Formula, Space group, System, Method, Result
Zr₂Ni₂Sn, "Cmmm, No. 65", -, DFT (PBEsol), softest optical mode frequency at q = 0 (negative if unstable) 92.18 cm^-1
Hg₄STe₃, "R3m, No. 160", using the Cd₄STe₃ cell parameters, DFT (PBEsol), softest optical mode frequency at q = 0 (negative if unstable) 15.33 cm^-1
TiSn3S6Te2, P3m1, "-4.5% uniaxial strain along [11-20], other dimensions held", rVV10, softest optical mode frequency at q = 0 (negative if unstable) 14.06 cm^-1
Ba₂CdB₂O₆, "C2/m, No. 12", under uniaxial strain of +2% in the [010] direction, DFT (r2SCAN), softest optical mode frequency at q = 0 (negative if unstable) 81.68 cm^-1; mean high-frequency relative permittivity 3.371; directionally averaged long-wavelength refractive index 1.836
SrAg₄Sb₂, "R3̄m, No. 166", under uniaxial strain of +2% in the [112̄0] direction, DFT (r2SCAN), softest optical mode frequency at q = 0 (negative if unstable) 38.25 cm^-1
RbKLiP, "P6₃mc, No. 186", -, DFT (PBEsol), softest optical mode frequency at q = 0 (negative if unstable) 16.22 cm^-1
manganese, "R3̄m, No. 166", external pressure of 5 GPa, CHGNet 0.3.0 (machine-learned potential), softest optical mode frequency at q = 0 (negative if unstable) 61.14 cm^-1
K₂CdSnS₄, "C2, No. 5", -, r2SCAN+D3(BJ), softest optical mode frequency at q = 0 (negative if unstable) 62.05 cm^-1; mean high-frequency relative permittivity 4.289; directionally averaged long-wavelength refractive index 2.071